First-principles data

Ca-doped, O-deficient tetragonal Hf0.5Zr0.5O2 (P42/nmc) with Ca on 3.12% of cation sites and compensating vacancies on 1.56% of O sites, on a (001) polar-phase template at -3% epitaxial strain, in its own energetically favored orientation, one Zr16Hf15CaO63 quasirandom configuration | r2SCAN meta-GGA (remark: the same calculation in r2SCAN+rVV10 missed its lab check) | film energy relative to the polar orthorhombic phase (Pca2_1) film 8.5 meV per formula unit
4H-SiC(0001), with one OH on each top Si atom, reaction O-H* + Ru(tmm)(CO)3 → O-Ru(CO)3(tmm·H)* (Ru(tmm)(CO)3 = tricarbonyl(trimethylenemethane)ruthenium), 0.98 nm² cell, gas at 10 Pa | transition-state theory on r2SCAN+rVV10 (remark: this method missed its lab check on sticking probabilities; on the hexagonally stacked one of this polytype's two terraces; the product can fall back, so it assumes a further step that takes 1 s; with estimated vibrations) | log10 of the net turnover frequency in s⁻¹ at 150 °C, neglecting competing reactions -20.8 | log10 of the net turnover frequency in s⁻¹ at 250 °C, neglecting competing reactions -19.3 | log10 of the net turnover frequency in s⁻¹ at 350 °C, neglecting competing reactions -18.2 | log10 of the net turnover frequency in s⁻¹ at 450 °C, neglecting competing reactions -17.5
reaction Ru(C6H6)(chd)* → Ru(cyclo[CCHCHCHCHCH])(chd)* + H* on Ru(0001) precovered with 7.5 NH per nm², 1.59 nm² cell, chd: 1,3-cyclohexadiene | harmonic transition-state theory on RPBE//rev-vdW-DF2 (remark: may be too fast, as any rise to the separated fragments isn't counted; the reactant is unbound in this method, so this means little) | 200 °C forward rate constant, log10(k/s⁻¹) -1.8 | 300 °C forward rate constant, log10(k/s⁻¹) 0.6 | 400 °C forward rate constant, log10(k/s⁻¹) 2.3
otherwise Cl-covered Ge(001)-2×1, reaction AsH3(g) → AsH2* + H* (dissociative adsorption) at the two atoms of one dimer (bare Ge and bare Ge), 2.56 nm² cell | transition-state theory on HSE06-D3(BJ)//r2SCAN+rVV10 with a ωB97M-V cluster correction (remark: r2SCAN+rVV10 missed its lab check on barriers) | log10 of the reaction rate per free site in s⁻¹ from the gas at 1 Torr and 400 °C 3.0 | log10 of the reaction rate per free site in s⁻¹ from the gas at 1 Torr and 500 °C 2.9 | common logarithm of the rate constant in s⁻¹ for the adsorbed reactant to cross the barrier at 300 °C 2.7 | common logarithm of the rate constant in s⁻¹ for the adsorbed reactant to cross the barrier at 400 °C 4.2 | common logarithm of the rate constant in s⁻¹ for the adsorbed reactant to cross the barrier at 500 °C 5.3